When an In atom (neighbours O at 2.05, 2.11, 2.17, 2.21 and 2.25 Å; nearest metal Zn at 3.09 Å; 4.68 Å from the defect) at an O vacancy (charge +1; the missing O was bonded to 2 In, 1 Ga and 1 Zn; nearest metals In at 1.7 Å, In at 1.9 Å, Ga at 2.2 Å, Zn at 3.0 Å and Ga at 3.4 Å) in amorphous indium gallium zinc oxide with an atomic ratio of In:Ga:Zn = 3:1:2 is calculated with HSE06 on r2SCAN geometries (remark: a learned potential made the glass; it may ionize in a larger cell; this form is never the stable one in HSE06), the Ns↑ − Ns↓ in the atom's PAW sphere is 0.002 electrons, the p-orbital spin population in the atom's PAW sphere is 0.000 electrons and the d-orbital spin population in the atom's PAW sphere is 0.000 electrons.

When an O atom (neighbours Zn at 1.92 Å (which has 4 O), Zn at 1.96 Å (5 O), Zn at 1.97 Å (4 O), Ga at 2.21 Å (4 O); 2.95 Å from the defect) at an O vacancy (charge +1; the missing O was bonded to 1 Ga and 2 Zn; nearest metals Ga at 1.7 Å, Zn at 1.9 Å, Zn at 2.3 Å, Ga at 3.0 Å and Ga at 3.5 Å) in amorphous Ga-Zn-O with Ga:Zn = 1:2 is calculated with r2SCAN (remark: a learned potential made the glass; this form is never the stable one in HSE06), the Ns↑ − Ns↓ in the atom's PAW sphere is 0.006 electrons and the p-orbital spin population in the atom's PAW sphere is 0.055 electrons.

We ran r2SCAN on a Ga atom (neighbours O at 1.81, 1.85, 1.90 and 1.92 Å; nearest metal In at 2.91 Å; 2.73 Å from the defect) at interstitial H (charge 0; as H on metal; nearest metals Zn at 1.8 Å, Zn at 2.4 Å, Ga at 2.7 Å, Ga at 2.8 Å and In at 3.3 Å) in amorphous indium gallium zinc oxide with an atomic ratio of In:Ga:Zn = 1:3:6 (remark: a learned potential made the glass; the structure isn't a minimum in HSE06; this form is never the stable one in HSE06) and found that its Ns↑ − Ns↓ in the atom's PAW sphere is -0.001 electrons, its p-orbital spin population in the atom's PAW sphere is -0.002 electrons and its d-orbital spin population in the atom's PAW sphere is 0.000 electrons.

We ran LAK on r2SCAN geometries on an O atom (neighbours Ga at 1.86 Å (which has 3 O), Ga at 1.89 Å (4 O), Ga at 2.05 Å (5 O); 1.7 Å from the defect) at an O vacancy (charge +1; the missing O was bonded to 3 Ga; nearest metals Ga at 1.7 Å, Ga at 1.7 Å, Ga at 1.8 Å, Ga at 3.7 Å and Ga at 3.7 Å) in a-Ga2O3 (remark: a learned potential made the glass; this form is never the stable one in HSE06) and found that its Ns↑ − Ns↓ in the atom's PAW sphere is 0.008 electrons and its p-orbital spin population in the atom's PAW sphere is 0.079 electrons.

When a Ga atom (neighbours O at 1.83, 1.86, 1.89 and 1.98 Å; H at 2.11 Å; nearest metal Ga at 3.08 Å; 2.11 Å from the defect) at interstitial H (charge 0; as H on metal; nearest metals Ga at 2.1 Å, Ga at 2.5 Å, In at 2.5 Å, Ga at 2.6 Å and Ga at 3.1 Å) in amorphous In-Ga oxide (In:Ga = 1:2) is calculated with LAK on r2SCAN geometries (remark: a learned potential made the glass; this form is never the stable one in HSE06), the Ns↑ − Ns↓ in the atom's PAW sphere is -0.007 electrons, the p-orbital spin population in the atom's PAW sphere is -0.005 electrons and the d-orbital spin population in the atom's PAW sphere is 0.008 electrons.

When an O atom (neighbours Ga at 1.84 Å (which has 4 O), Ga at 1.85 Å (3 O), Zn at 2.08 Å (4 O); 2.9 Å from the defect) at an O vacancy (charge +1; the missing O was bonded to 2 Ga and 1 Zn; nearest metals Ga at 1.9 Å, Ga at 2.0 Å, Zn at 2.5 Å, Ga at 3.0 Å and Ga at 3.2 Å) in amorphous Ga-Zn-O with Ga:Zn = 5:1 is calculated with LAK on r2SCAN geometries (remark: a learned potential made the glass; this form is never the stable one in HSE06), the Ns↑ − Ns↓ in the atom's PAW sphere is 0.009 electrons and the p-orbital spin population in the atom's PAW sphere is 0.101 electrons.

We ran r2SCAN on an H atom (neighbours Zn at 1.62 Å (which has 2 O); nearest O at 2.93 and 2.94 Å; H at 1.80 Å) with the most spin in its sphere at an O vacancy holding two H (charge +1; as two H on metals; the missing O was bonded to 1 Ga and 2 Zn; nearest metals Zn at 1.7 Å, Zn at 2.6 Å, Ga at 3.5 Å, Zn at 3.5 Å and Zn at 3.5 Å) in a-InGaZnO4 (remark: a learned potential made the glass; this form is never the stable one in HSE06) and found that its Ns↑ − Ns↓ in the atom's PAW sphere is 0.185 electrons.

When an In atom (neighbours O at 2.04, 2.11, 2.13, 2.16 and 2.21 Å; nearest metal Ga at 2.99 Å; 4.44 Å from the defect) at an O vacancy (charge +1; the missing O was bonded to 2 Ga and 1 Zn; nearest metals Ga at 1.6 Å, Ga at 2.0 Å, Zn at 2.3 Å, Zn at 3.5 Å and Ga at 3.6 Å) in amorphous indium gallium zinc oxide with an atomic ratio of In:Ga:Zn = 1:1:2 is calculated with LAK on r2SCAN geometries (remark: a learned potential made the glass; this form is never the stable one in HSE06), the Ns↑ − Ns↓ in the atom's PAW sphere is 0.002 electrons, the p-orbital spin population in the atom's PAW sphere is 0.000 electrons and the d-orbital spin population in the atom's PAW sphere is 0.000 electrons.